We ran GGA-PBE on Ba2ZrPbO6 (P4/mmm) (+3% biaxial strain in the (001) plane, other dimensions held) and found that its average in-plane normal stress (+ tensile, − compressive) is 7.651 GPa.